Simulation summary

a free-standing (110) film of 8 cation layers cut from monoclinic (P21/c) ZrO2, at -3% biaxial strain, bare by HSE06 on r2SCAN+rVV10 geometries (remark: not checked against measurements; the k-mesh can miss a band edge) -> ionisation energy (mean of both faces) 6.59 eV, electron affinity (mean of both faces) 1.48 eV, calculated band gap (counting any surface states) 5.11 eV